First-principles data

MoZrTiS6, sheet by DFT (PBE) -> work function φ 5.69 eV